Simulation summary

We ran ωB97M-V/SMD//B3LYP-D4 on the fifth transition state in the aqueous cleavage of the Si-N bond of Si(NH2)2-NH in the ring Si(NH2)2NH(SiH2NH)2 (a cluster model of silicon nitride) by HF with H3O⁺ (3 further explicit waters, etchant at 1 mol/L, its parts already together, associative path; at this point: Si-N breaks) and found that its Si-N Wiberg bond order (bond to the leaving group) is 0.14, its intrinsic atomic orbital charge on the central Si is 1.82 e and its intrinsic atomic orbital charge on the leaving N is -1.00 e.